Computed values

Sc$_{5}$CSe$_{4}$ (space group I4/m, tetragonal), P replacing Se (PSe), 1 in 12 by r2SCAN+SOC => density of states within about 0.4 eV of the Fermi level 0.438 states/eV per atom
CaMgLa$_{4}$Zn$_{6}$ (space group I4/mmm, tetragonal) by LDA => density of states within about 0.4 eV of the Fermi level 0.781 states/eV per atom, energy of mixing from CaLa2Zn3 and MgLa2Zn3 in the P4/mmm structure -3.260 meV/atom
HfZrW2C4 (space group C2/m), neutral C vacancy (next to 1 Hf, 3 W and 2 Zr), 32-atom cell by PBEsol (remark: doubtful: it relaxed to a cell whose proportions differ from the given one's by over 8%) => density of states within about 0.4 eV of the Fermi level 0.312 states/eV per atom
Sc12TiIn3 (space group P4/mmm) by r²SCAN => density of states within about 0.4 eV of the Fermi level 1.357 states/eV per atom
La$_{2}$Rh$_{3}$Zn (space group R$\bar{3}$m, rhombohedral), Cu replacing Zn (CuZn), 1 in 4 by LDA => density of states within about 0.4 eV of the Fermi level 0.512 states/eV per atom
Ba$_{3}$Ru$_{2}$ZnO$_{9}$ (space group P$\bar{3}$m1, trigonal), neutral vacancy on the Ru sublattice (VRu), 30-atom cell by WC => density of states within about 0.4 eV of the Fermi level 0.649 states/eV per atom
Hf$_{3}$CSb (space group Cmcm, orthorhombic), O replacing C (OC), 1 in 6 by PBEsol => density of states within about 0.4 eV of the Fermi level 0.393 states/eV per atom
RuIr$_{2}$Si$_{2}$ (space group P$\bar{3}$m1, trigonal), Au replacing Ir (AuIr), 1 in 12 by r2SCAN+SOC => density of states within about 0.4 eV of the Fermi level 0.436 states/eV per atom
Zr2Nb3Fe (space group R-3m), Mn substituting for Nb, 1 in 12 by BEEF-vdW => density of states within about 0.4 eV of the Fermi level 0.960 states/eV per atom, spin polarisation near the Fermi level 1.85 %
BaSr3Au6 (space group Amm2) by r²SCAN => density of states within about 0.4 eV of the Fermi level 0.415 states/eV per atom, energy of mixing from Ba2Au3 and Sr2Au3 in the Cmcm structure 18.84 meV/atom
MgTi$_{5}$N$_{6}$ (space group C2/m, monoclinic) by PBEsol => density of states within about 0.4 eV of the Fermi level 0.318 states/eV per atom, shear modulus (Hill average) 199.8 GPa, Young's modulus (Hill average) 482.8 GPa, Poisson's ratio (Hill average) 0.208, longitudinal speed of sound in a polycrystal 10.25 km/s, transverse speed of sound in a polycrystal 6.225 km/s
BaAg$_{2}$InSe$_{4}$ (space group I$\bar{4}$2m, tetragonal) by HSE06 (remark: doubtful: the average over energy may be far from the value at the Fermi level itself, and can even change the other way) => density of states within about 0.4 eV of the Fermi level 0.244 states/eV per atom
CoPd (space group P3m1, trigonal), Ir replacing Co (IrCo) (site 3 of 3), 8.33% Ir by r²SCAN => density of states within about 0.4 eV of the Fermi level 0.812 states/eV per atom, spin polarisation near the Fermi level -61.89 %, net spin moment of the cell 26.88 μB, largest spin moment on one atom 2.192 μB
Co2Ni2InSnSb2 (space group Pmm2) by r2SCAN+rVV10 => density of states within about 0.4 eV of the Fermi level 0.685 states/eV per atom
Cr$_{3}$MoC$_{2}$ (space group Fmm2, orthorhombic) by LAK => density of states within about 0.4 eV of the Fermi level 0.765 states/eV per atom
Ta$_{2}$Nb$_{2}$V$_{3}$C$_{7}$ (space group R$\bar{3}$m, rhombohedral), Si replacing C (Si$_{\mathrm{C}}$) (next to 6 V), 4.76% Si by mBEEF => density of states within about 0.4 eV of the Fermi level 0.477 states/eV per atom
Ca$_{2}$Zn$_{7}$In (space group C222, orthorhombic), Li replacing Zn (LiZn) (site 3 of 5), 1 in 21 by HSE06 => density of states within about 0.4 eV of the Fermi level 0.369 states/eV per atom
Nb$_{3}$Ir$_{4}$Zn (space group P4/mmm, tetragonal), Rh replacing Ir (RhIr) (next to 4 Ir and 8 Nb), 1 in 16 by PBEsol => density of states within about 0.4 eV of the Fermi level 0.775 states/eV per atom
Ti2Co2Cu2GaAl (space group P-4m2), neutral Ga-on-Cu antisite, 32-atom cell by BEEF-vdW => density of states within about 0.4 eV of the Fermi level 0.723 states/eV per atom
TiWAl$_{6}$ (space group C2/m, monoclinic) by r²SCAN => density of states within about 0.4 eV of the Fermi level 0.248 states/eV per atom
CoPdNi$_{2}$Te$_{6}$ (space group R3, rhombohedral) by HSE06 => density of states within about 0.4 eV of the Fermi level 0.428 states/eV per atom
Ti$_{6}$Ge$_{2}$Si (space group P31m, trigonal), As replacing Si (AsSi), 1 in 6 by OFR2 => density of states within about 0.4 eV of the Fermi level 0.661 states/eV per atom
NbAu$_{2}$ (space group P6/mmm, hexagonal), Sn replacing Nb (SnNb), 1 in 9 by r2SCAN+SOC => density of states within about 0.4 eV of the Fermi level 0.448 states/eV per atom
MgHf4In5 (space group P4/mmm) by r²SCAN => density of states within about 0.4 eV of the Fermi level 0.496 states/eV per atom